Computed values

When LuIr3 (space group #194) is calculated with PBE, the bulk modulus is 212 GPa. When MgNiPt2O6 (space group #65) is calculated with r2SCAN+U, the bulk modulus is 218 GPa. When NaClO4 (space group #152) is calculated with PBE, the bulk modulus is 11 GPa. When CaBeGe (space group P4/nmm) is calculated with r²SCAN, the bulk modulus is 61 GPa. We ran PBE on TiSi4C5 (space group #156) and found that its bulk modulus is 202 GPa. We ran PBE on Nd4Ni5Ga3 (space group #6) and found that its bulk modulus is 80 GPa. We ran PBE on Heusler GdPd2Sn and found that its bulk modulus is 103 GPa. When RbTaO3 (space group #221) is calculated with PBE, the bulk modulus is 184 GPa. We ran r²SCAN on TaNb2Au2 (space group #139) (ISPIN = 1) and found that its bulk modulus is 194 GPa. When GdAu6Si2 (space group I4/mmm) is calculated with PBE, the bulk modulus is 118 GPa. When CsAu5Si2P8 (space group #6) is calculated with r²SCAN, the bulk modulus is 37 GPa. We ran r²SCAN on W2RhB2 (space group Cmmm) and found that its bulk modulus is 325 GPa.